When Al5AsSb4 (I-4, tetragonal) is calculated with SevenNet-0+D3(BJ) (machine-learned potential), the mean atomic volume is 28 Å3/atom.
We ran MACE-MPA-0 (machine-learned potential) on MoPd5Si4 (P4/mmm, tetragonal) and found that its mean atomic volume is 14 Å3/atom.
We ran LC-ωPBE on PbGeAs2O8 (C2/m) and found that its calculated direct band gap is 10.44 eV.
We ran CHGNet 0.3.0 (machine-learned potential) on BaCr2O5 (Pmmn, orthorhombic) and found that its K0 is 50 GPa.
When F6KRuTl (F-43m, cubic) is calculated with PBEsol, the mean atomic volume is 16 Å3/atom.
When tetragonal barium zirconium trisulfide is calculated with N12, the mean atomic volume is 24 Å3/atom.
When calcium dihydride (P4_2/mnm, tetragonal) is calculated with LDA, the relative energy vs. the P63/mmc polymorph is 142.0 meV atom⁻¹ and the median of the optical transition energies is 5.878 eV.
When Ti2V6Zr (C2/m, monoclinic) (external pressure of 15 GPa) is calculated with r2SCAN, the mean atomic volume is 14 Å3/atom.
We ran PBEsol on Ba3BiNa3Sb2 (P-62m, hexagonal) (shear strain of +2.4% between the [11-20] and [0001] directions) and found that its calculated VBM–CBM gap is 0.7 eV.
We ran PET-MAD-S 1.6 (machine-learned potential) on Ge2NiPd (P2_1/m, monoclinic) (ε = -3.6% along [001], all other strain components zero) and found that its E(ε) − E(0) is 11.41 meV atom⁻¹ and its applied uniaxial stress (σ > 0 for tension) is -7.067 GPa.
We ran r2SCAN+D3(BJ) on C22H2F10O2Se3 (P-1, triclinic) (remark: doubtful: it includes the strain energy of another functional's geometry) and found that its ΔHf is -0.4 eV atom⁻¹.
We ran HSE06 on Ag2CuSn (P4/mmm, tetragonal) and found that its electronic DOS in a window of about ±0.2 eV centered on the Fermi energy is 0.268 states/eV per atom and its mean Fermi speed is 12.25 10⁵ m/s.
We ran PBEsol on CrIr4Ti8V3 (Pm-3m, cubic) and found that its electronic DOS in a window of about ±0.4 eV centered on the Fermi energy is 1.052 states/eV per atom, its spin polarization near the Fermi level is -25.75 % and its maximum local spin moment is 1.047 Bohr magnetons.
When S3TeZn4 (R3m, rhombohedral) (external pressure of 6 GPa) is calculated with HSE06, the unit cell dimension a is 3.860 angstrom, the length of lattice vector c is 37.95 angstrom, the calculated density is 4.936 g/cm³, the avg. NN distance rNN is 2.324 angstrom, the shortest S–neighbor distance in the first coordination shell is 2.271 angstrom and the longest S–X distance (X = first-shell neighbor) is 2.333 angstrom.
When CSi5 (Fmmm, orthorhombic) is calculated with HSE06 (remark: doubtful: it includes the strain energy of another functional's geometry), the ΔHf is 0.5 eV atom⁻¹.
When Al3NiPt2 (P4/mmm, tetragonal) is calculated with PBEsol, the reflectance at 589 nm is 44.77 %, the refractive index n (λ = 589 nm) is 2.627, the imaginary refractive index (589 nm) is 2.423, the refractive index n (λ = 193 nm) is 2.035 and the imaginary refractive index (193 nm) is 1.867.
When HgPb4SSe4 (I4/m) is calculated with PBEsol, the mean atomic volume is 27 Å3/atom.
When In4Pd2Sc3 (P-6, hexagonal) is calculated with PBEsol (remark: without LO-TO splitting), the top zone-centre optical mode is 219 cm^-1.
When As2BaSb (C2/m, monoclinic) (external pressure of 4 GPa) is calculated with SG4, the mean atomic volume is 26 Å3/atom.
We ran r2SCAN on B5CSi4Ti10 (Pm, monoclinic) (ε = +1% along [100], all other strain components zero) and found that its calculated VBM–CBM gap is 0.0 eV.
When KNaPRb (P6_3mc, hexagonal) is calculated with SOGGA, the mean atomic volume is 31 Å3/atom.
When IrNiZr2 (Amm2, orthorhombic) is calculated with PET-OMat-S (machine-learned potential), the Voigt–Reuss–Hill shear modulus is 38.62 GPa, the polycrystalline Young's modulus (Hill) is 107.0 GPa, the Poisson's ratio from the Hill-averaged bulk and shear moduli is 0.385, the isotropic aggregate VP is 4.521 km/s, the transverse sound velocity vt of the polycrystalline aggregate is 1.955 km/s and the Debye characteristic temperature from elastic data is 251.8 K.
We ran WC on Br4Na2Sn (Cmmm, orthorhombic) and found that its electron band mass is 0.57 m0.
We ran r2SCAN+D3(BJ) on TiWV2C4 (C2/m) and found that its electronic DOS in a window of about ±0.2 eV centered on the Fermi energy is 0.424 states/eV per atom.
When In3Sn4 (C2/m) (on the lattice of Au3Sn4) is calculated with PBEsol, the avg. NN distance rNN is 2.796 angstrom and the mean distance d_avg of the 8 nearest atoms from the In site is 2.868 angstrom.
When C4H14Br2CoN2O6 (P2_1/c, monoclinic) (lattice fixed to that of C4H14Cl2CoN2O6) is calculated with r2SCAN (remark: without LO-TO splitting), the top zone-centre optical mode is 3553 cm^-1.
We ran WC on B3 magnesium telluride (external pressure of 4.5 GPa) and found that its hole effective mass (harmonic mean over directions) is 0.407 m0.
When AgAl3CoCu (I4/mmm, tetragonal) is calculated with PBEsol, the ΔHf is -0.3 eV atom⁻¹.
We ran MACE-MPA-0 (machine-learned potential) on Ca2RuNbO6 (C2/m) and found that its K0 is 167 GPa.
When TiPtO4 (C2/m) is calculated with rev-vdW-DF2 (remark: without LO-TO splitting), the top zone-centre optical mode is 594 cm^-1.
In the lab, unstrained SiC (cubic, F-43m) shows a smallest direct gap of 6.0 eV (300 K). We ran PBEsol on 8H-carborundum (P6_3mc, hexagonal) (shear strain of +5.4% between the [11-20] and [1-100] directions) and found that its calculated direct band gap is 2.546 eV.
We ran PBEsol+DMFT on Ni4Pt (I4/m, tetragonal) and found that its calculated VBM–CBM gap is 0.0 eV.